Calculated properties

- non-crystalline In–Ga–Zn oxide with [In]:[Ga]:[Zn] = 10:1:1, O atom (bonded to 1 In, 1 Ga and 1 Zn; to 2 In, 1 Ga and 1 Zn without the defect; 3.60 Å from the defect) at an O vacancy holding one H (charge +1; as H on metal; the missing O was bonded to 2 In and 1 Ga; nearest metals Ga at 2.0 Å, In at 2.3 Å, In at 2.7 Å, Zn at 3.7 Å and Ga at 3.8 Å): r2SCAN (remark: not checked against measurements; a learned potential made the glass; without the cell's charged background, about 0.2 eV higher per unit of positive charge; with the core hole its sign may differ) ΔEB(O 1s, initial state) with respect to the pristine-film O average 0.08 eV, O 1s BE shift (initial state only, same atom, defective minus pristine) -0.36 eV
- amorphous In-Ga oxide (In:Ga = 2:1), O atom (bonded to 2 In and 1 Ga; 2.55 Å from the defect) at an O vacancy holding two H (charge 0; as two H on metals; the missing O was bonded to 1 In and 2 Ga; nearest metals Ga at 1.9 Å, Ga at 2.0 Å, In at 2.5 Å, In at 3.1 Å and In at 3.3 Å): r2SCAN (remark: not checked against measurements; a learned potential made the glass; with the core hole its sign may differ) ΔEB(O 1s, initial state) with respect to the pristine-film O average -0.41 eV, O 1s BE shift (initial state only, same atom, defective minus pristine) -0.14 eV
- non-crystalline In–Ga–Zn oxide with [In]:[Ga]:[Zn] = 1:4:1, O atom (bonded to 1 In, 1 Ga and 1 Zn; 3.58 Å from the defect) (the lower in shift of 2 such) at an O vacancy (charge +2; the missing O was bonded to 2 Ga and 1 Zn; nearest metals Zn at 2.0 Å, Ga at 2.3 Å, Ga at 2.6 Å, In at 3.0 Å and Ga at 3.7 Å): r2SCAN (remark: not checked against measurements; a learned potential made the glass; includes a lasting rearrangement of the glass; without the cell's charged background, about 0.2 eV higher per unit of positive charge; with the core hole its sign may differ) ΔEB(O 1s, initial state) with respect to the pristine-film O average -0.36 eV, O 1s BE shift (initial state only, same atom, defective minus pristine) -0.04 eV
- non-crystalline In–Ga–Zn oxide with [In]:[Ga]:[Zn] = 2:1:2, O atom (bonded to 1 In and 2 Ga; 2.64 Å from the defect) at an O vacancy (charge +2; the missing O was bonded to 2 In, 1 Ga and 1 Zn; nearest metals Ga at 1.6 Å, Zn at 1.9 Å, In at 2.5 Å, In at 2.7 Å and In at 3.3 Å): r2SCAN (remark: not checked against measurements; a learned potential made the glass; includes a lasting rearrangement of the glass; without the cell's charged background, about 0.2 eV higher per unit of positive charge; with the core hole its sign may differ) ΔEB(O 1s, initial state) with respect to the pristine-film O average 0.31 eV, O 1s BE shift (initial state only, same atom, defective minus pristine) 0.24 eV
- amorphous Ga-Zn-O with Ga:Zn = 1:5, O atom (bonded to 3 Zn; 3.28 Å from the defect) at interstitial H (charge +1; as a hydroxyl; nearest metals Ga at 2.4 Å, Zn at 2.4 Å, Zn at 2.5 Å, Ga at 2.6 Å and Zn at 2.7 Å): r2SCAN (remark: not checked against measurements; a learned potential made the glass; without the cell's charged background, about 0.2 eV higher per unit of positive charge; with the core hole its sign may differ) ΔEB(O 1s, initial state) with respect to the pristine-film O average -0.59 eV, O 1s BE shift (initial state only, same atom, defective minus pristine) -0.11 eV
- amorphous In-Ga-O with In:Ga = 1:2, O atom (bonded to 1 In and 2 Ga; 3.72 Å from the defect) at interstitial H (charge -1; as a hydroxyl; nearest metals Ga at 2.5 Å, In at 2.7 Å, Ga at 2.8 Å, Ga at 3.0 Å and In at 3.1 Å): r2SCAN (remark: not checked against measurements; a learned potential made the glass; metals trap two of the electrons, and in HSE06 such forms are almost never as stable as charge +1; without the cell's charged background, about 0.2 eV higher per unit of positive charge; with the core hole its sign may differ) ΔEB(O 1s, initial state) with respect to the pristine-film O average -0.08 eV, O 1s BE shift (initial state only, same atom, defective minus pristine) -0.03 eV
- amorphous Ga2O3, O atom (bonded to 3 Ga; 3.91 Å from the defect) at an O vacancy (charge +2; the missing O was bonded to 3 Ga; nearest metals Ga at 1.9 Å, Ga at 2.2 Å, Ga at 2.9 Å, Ga at 3.0 Å and Ga at 3.2 Å): r2SCAN (remark: not checked against measurements; a learned potential made the glass; includes a lasting rearrangement of the glass; without the cell's charged background, about 0.2 eV higher per unit of positive charge; with the core hole its sign may differ) ΔEB(O 1s, initial state) with respect to the pristine-film O average 0.25 eV, O 1s BE shift (initial state only, same atom, defective minus pristine) 0.34 eV
- amorphous In-Zn oxide (In:Zn = 1:2), O atom (bonded to 1 In and 2 Zn; to 1 In and 3 Zn without the defect; 2.98 Å from the defect) at interstitial H (charge -1; as a hydroxyl; nearest metals Zn at 2.5 Å, Zn at 2.7 Å, In at 2.8 Å, Zn at 2.8 Å and In at 3.1 Å): r2SCAN (remark: not checked against measurements; a learned potential made the glass; it may ionize in a larger cell; metals trap two of the electrons, and in HSE06 such forms are almost never as stable as charge +1; includes a lasting rearrangement of the glass; without the cell's charged background, about 0.2 eV higher per unit of positive charge; with the core hole its sign may differ) ΔEB(O 1s, initial state) with respect to the pristine-film O average -0.53 eV, O 1s BE shift (initial state only, same atom, defective minus pristine) -0.50 eV